Compound & Symmetry & Theory & Remark & Result \\
\hline
CuCdGeO₄ & P4₁22 & HSE06 hybrid DFT & - & largest site-resolved magnetic moment 0.76 μB; Js 0.00 T; min(E_non-FM) − EFM -6 meV per magnetic atom \\
6H-perovskite Ba₃ZnRu₂O₉ & - & r2SCAN meta-GGA & - & largest site-resolved magnetic moment 1.41 μB; Js 0.00 T; min(E_non-FM) − EFM -83 meV per magnetic atom \\
CuNiO₂ & I4₁/amd & r2SCAN+U & - & largest site-resolved magnetic moment 1.65 μB; Js 0.00 T; min(E_non-FM) − EFM -86 meV per magnetic atom \\
UTiNi2H6 & Amm2 & r2SCAN meta-GGA & the magnetic order is undecided & largest site-resolved magnetic moment 1.65 μB; Js 0.00 T; unsigned degree of spin polarisation at EF 0.00 %; min(E_non-FM) − EFM -2 meV per magnetic atom \\